Formula, Symmetry, System, Method, Remark, Result
VZnCd2In3, C2/m, -, vdW-DF, -, computed bandgap energy 0.00 eV
YbZnSbF, P4/nmm, -, SevenNet-0 (machine-learned potential), doubtful: it relaxed to a cell whose proportions differ from the given one's by over 8%, elastic constant C11 69.35 GPa; elastic constant C12 43.98 GPa; elastic constant C13 46.15 GPa; elastic constant C33 88.40 GPa; elastic constant C44 -141.5 GPa
Bi3InS6, "Cmc21, #36", -, r²SCAN, -, average electron effective mass 0.76 m0
PbSnS2, "Amm2, #38", biaxially strained by -1% in the (001) plane, r²SCAN, -, average electron effective mass 0.21 m0
Ba2Au6AlTl5, "Pm, #6", -, r²SCAN, -, V/N 25.5 Å³/atom
Pd2TeSe6, "P-31m, #162", -, HSE, -, elastic constant C44 21.70 GPa; Poisson's ratio (Voigt–Reuss–Hill average) 0.308; longitudinal wave velocity of the polycrystalline aggregate 3.178 km/s; transverse elastic wave velocity in the polycrystal 1.673 km/s; ΘD (elastic) 200.1 K
RbMnBiCl6, "P312, #149", lattice parameters set to CsMnBiCl6 values, GGA-PBEsol, -, net magnetization 0.56 μB per atom
Zr3Mn2Pd, P4/mmm, -, r²SCAN, -, density ρ 8.036 g cm⁻³; average nearest-neighbor distance 2.751 angstrom; a-axis lattice constant 3.227 angstrom; average distance from the Zr site to its first coordination shell 2.958 angstrom
Nb2V3Mo, "R-3m, #166", biaxially strained by -3% in the (0001) plane, r²SCAN, "doubtful: the average over energy may be far from the value at the Fermi level itself, and can even change the other way", density of states within about 0.2 eV of the Fermi energy 0.642 states/eV per atom
Nb3Au, Pm-3n, -3% biaxial strain in the (111) plane, MACE-MPA-0 (machine-learned potential), -, E_strain 24.20 meV atom⁻¹; average in-plane stress (tensile positive) -7.586 GPa
Cu2Ni, P-3m1, -, RPA@PBEsol, doubtful: it includes the strain energy of another functional's geometry, formation energy from the elements 0.00 eV per atom
PtCoNi14, Amm2, -, r²SCAN, -, V/N 10.9 Å³/atom